Simulation summary

Au substituting for Si at the Σ5 (001) twist grain boundary in diamond-cubic Si, charge 0, one solute atom per 1.48 nm² by DFT-PBEsol (remark: not checked against measurements) => minimum segregation energy over all sites, relative to a substitutional site in bulk Si (negative if bound) -0.93 eV